Computed values

Si(100)-(2×1), with one H on each dimer atom, after adsorbing 1.7 HCl per nm², removal of one surface atom as SiH2(g), 1.18 nm² cell
functional: r2SCAN+rVV10
remark: not checked against measurements; a rebuilt layer, which a real surface needn't reach; an upper bound
E_removal (easiest site found, any ligands from the surface): 4.83 eV